Calculated properties

GGA-PBEsol predicts that C11b MoSi₂ with Ta substituted on Si sites at the (112)[11̄0] symmetric tilt grain boundary (solute coverage of one atom per 0.82 nm²) (remark: not checked against measurements) has a Rice-Wang change in the work of separation per solute atom (negative if embrittling) (solute at its most stable site on either fracture surface) of 0.39 eV.